DFT results

Stillinger-Weber (force field) gives Cd₄S₃Se (space group R3m) (+2% biaxial strain in the (0001) plane, other dimensions held) an E(ε) − E(0) of 9.082 meV per atom and a mean in-plane stress (negative in compression) of 2.751 GPa.